First-principles data

reaction cyclo[C(CHC)CCHCHCH]* → cyclo[CCCHCHCH]* + CHC* on Al-terminated Ni2Al3(10-11) | optB88-vdW//rev-vdW-DF2 (remark: the same calculation in rev-vdW-DF2 missed its lab check) | activation energy from the adsorbed reactant: 1.65 eV
reaction Mo((CH3)3CN)2(N(CH3)2)2* → Mo(CH3C(CH2)(CH3)N)((CH3)3CN)(N(CH3)2)2* + H* on Si-terminated Mo5Si3(110) | rev-vdW-DF2 (remark: this method missed its lab check; the barrier may be too low, as DFT didn't follow the whole path) | activation energy from the adsorbed reactant: 1.08 eV | TS energy vs. gas-phase reactant: -1.20 eV
reaction Al(hfac)(CH3)2* → Al(hfac)(CH3)* + CH3* on Al/Cu-terminated η2-CuAl(001) (axes b < c < a), hfac: hexafluoroacetylacetonate | RPBE//rev-vdW-DF2 | activation energy from the adsorbed reactant: 0.57 eV | TS energy vs. gas-phase reactant: -0.12 eV
CF3CO* → CCF3* + O* on Ir(111) precovered with 5.8 O/nm², 1.03 nm² surface supercell | RPBE//rev-vdW-DF2 (remark: the barrier may be too high, as the path starts above the reactants' lowest state) | activation energy from the adsorbed reactant: 2.14 eV | reverse activation barrier from the separately adsorbed products: 1.67 eV | ΔE_TS relative to the clean surface (gas-phase reference for both): 0.83 eV
the reaction Mo(cyclo[C(CH2)CHCHCHCHCH])(PhMe)* → Mo(PhMe)* + cyclo[C(CH2)CHCHCHCHCH]* on Mo(110) | r2SCAN+rVV10//rev-vdW-DF2 (remark: the same calculation in rev-vdW-DF2 missed its lab check; an adsorbate's ring lies on the surface, and has nearly left its metal) | activation energy from the adsorbed reactant: 0.66 eV
the reaction N2H4* → NH2NH* + H* on Ru(10-15) precovered with 0.6 cymene per nm², 1.69 nm² cell, cymene: p-cymene | optB88-vdW//rev-vdW-DF2 (remark: the same calculation in rev-vdW-DF2 missed its lab check on clean surfaces' barriers; the search may have missed a lower arrangement of the layer) | activation energy from the adsorbed reactant: 0.65 eV | reverse activation barrier from the separately adsorbed products: 1.04 eV
elementary step Al(N(CH3)2)2(EtCp)(ads) → Al(N(CH3)2)2(ads) + EtCp(ads) on RuAl(100) (Al termination) | r2SCAN+rVV10//rev-vdW-DF2 (remark: the same calculation in rev-vdW-DF2 missed its lab check; an adsorbate's ring lies on the surface, and has nearly left its metal) | activation energy from the adsorbed reactant: 0.63 eV
reaction Rh(C2H4)2(acac)* → Rh(CH3C(O)CHC(CH2)O)(C2H4)2* + H* on Rh(111) precovered with 15.9 Zn per nm², 1.57 nm² cell, acac: acetylacetonate | optB88-vdW//rev-vdW-DF2 (remark: the same calculation in rev-vdW-DF2 missed its lab check on clean surfaces' barriers) | activation energy from the adsorbed reactant: 1.52 eV | TS energy vs. gas-phase reactant: 0.50 eV
reaction Si(CH3)(N(C(CH3)(NCH3))(CH3))* → SiN(C(CH3)(NCH3))(CH3)* + CH3* on Ni(111) | r2SCAN+rVV10//rev-vdW-DF2 (remark: the same calculation in rev-vdW-DF2 missed its lab check) | activation energy from the adsorbed reactant: 1.28 eV
dissociation of CH3C(CH2)(CH3)N* into CH3C(CH2)CH3* and N* on the Si-terminated Mo3Si(110) surface precovered with 14.8 Si atoms/nm², 1.35 nm² surface supercell | RPBE//rev-vdW-DF2 (remark: the surface itself rearranges; an adsorbed state may be short-lived; the layer has a lower arrangement that the search missed; the layer rearranges into a lower form than its reference; the barrier may be too low, as DFT didn't follow the whole path) | activation energy from the adsorbed reactant: 0.57 eV
reaction Ta((CH3)3CN)(N(CH3)2)3(NH)* → Ta((CH3)3CN)(N(CH3)2)2(NH)* + N(CH3)2* on N-terminated ε-TaN(10-11) | RPBE//rev-vdW-DF2 | activation energy from the adsorbed reactant: 0.76 eV
cleavage of hydrogen from surface-bound CH2NH2, with CH2NH and H both staying adsorbed, on NiAl(100) terminated by aluminum | r2SCAN+rVV10//rev-vdW-DF2 (remark: the same calculation in rev-vdW-DF2 missed its lab check) | activation energy from the adsorbed reactant: 1.05 eV
the reaction SiHF2* → SiHF* + F* on Pt(111) | r2SCAN+rVV10//rev-vdW-DF2 (remark: the same calculation in rev-vdW-DF2 missed its lab check) | activation energy from the adsorbed reactant: 1.67 eV
the reaction Sc(Me-amd)3* → Sc(Me-amd)2* + Me-amd* on Al/Sc-terminated Al3Sc(111) precovered with 3.4 C2H5 per nm², 2.03 nm² cell, Me-amd: N,N'-dimethylacetamidinate | RPBE//rev-vdW-DF2 (remark: the saddle has no imaginary mode on a rigid slab; the reactant is unbound in this method, so this means little) | activation energy from the adsorbed reactant: 0.59 eV
Si3H8* dissociation to SiH3SiHSiH3* + H* on the (112) face of Si-terminated tetragonal WSi2 carrying 4.8 CH3 per nm², 1.24 nm² surface supercell | r2SCAN+rVV10//rev-vdW-DF2 (remark: the same calculation in rev-vdW-DF2 missed its lab check on clean surfaces' barriers; the barrier may be too high, as the path starts above the reactants' lowest state; the surface itself rearranges; the layer rearranges into a higher form than its reference, and a lower one may exist) | activation energy from the adsorbed reactant: 1.40 eV | TS energy vs. gas-phase reactant: 1.01 eV | ΔE_TS relative to the clean surface (gas-phase reference for both): 1.21 eV
the reaction Co(CO)3(NO)* → Co(CO)3* + NO* on Si-terminated CoSi2(111) precovered with 8.1 H per nm², 1.12 nm² cell | RPBE//rev-vdW-DF2 (remark: the layer rearranges into a lower form than its reference; counts from the reactant's rearranged layer; the top may be too high, as its layer is in a higher form than the reactant's; DFT didn't follow the whole path; the reactant is unbound in this method, so this means little) | activation energy from the adsorbed reactant: 1.23 eV